| Crystal | Space group | Case | Functional | Remark | Result | measured |
|---|---|---|---|---|---|---|
| Co-Al compound Co<sub>2</sub>Al<sub>5</sub> | P6<sub>3</sub>/mmc | Ti substitutional on Al (Ti<sub>Al</sub>) (next to 6 Al and 6 Co), 1 of 20 replaced | DFT-PBEsol | - | mean density of states in a window of roughly ±0.4 eV centred on E<sub>F</sub> 0.315 states/eV per atom | - |
| gamma-Mg<sub>2</sub>GeO<sub>4</sub> | - | Si substitutional on Ge (Si<sub>Ge</sub>), 1 of 8 replaced | MS-B86bl | doubtful: it includes the strain energy of another functional's geometry | substitutional energy -2.81 eV | - |
| rhombohedral Bi<sub>2</sub>Se<sub>3</sub> | R-3m | Y substitutional on Bi (Y<sub>Bi</sub>), 1 of 14 replaced | GW (G0W0 from r²SCAN) | - | calculated largest eigenvalue gap in the neighborhood of the Fermi level 1.012 eV; calculated energy separation between the highest filled and lowest empty states 1.012 eV | undoped Bi2Se3 (tetradymite type, R-3m): band gap = 0.28 eV |
| Ba-Pt-Ni compound Ba<sub>2</sub>PtNi | R3m | neutral missing Ba atom (v<sub>Ba</sub>) (site 2 of 2), 28-atom host supercell, chemical potentials taken from the elemental phases | DFT-PBEsol | - | defect formation enthalpy ΔH<sub>f</sub> 2.30 eV | - |
| D024 TiPd3 | P63/mmc | - | optB88-vdW | - | mean density of states in a window of roughly ±0.4 eV centred on E<sub>F</sub> 0.552 states/eV per atom | - |
| B1 AmP (110) | - | 11.9 Å slab | DFT (r2SCAN) | - | calculated bandgap energy 0.00 eV | - |
| Fe-Pt-Au compound Fe<sub>2</sub>PtAu | P4/mmm | - | hybrid DFT (HSE06) | - | mean density of states in a window of roughly ±0.2 eV centred on E<sub>F</sub> 0.381 states/eV per atom; spin polarisation near the Fermi level -49.59 %; largest atomic spin magnetic moment 3.318 μB | - |
| Zr-Au-Ag compound Zr<sub>2</sub>AuAg | P4mm | neutral Zr-on-Ag antisite defect (Zr<sub>Ag</sub>), 32-site supercell | DFT (r2SCAN) | - | mean density of states in a window of roughly ±0.4 eV centred on E<sub>F</sub> 0.641 states/eV per atom | - |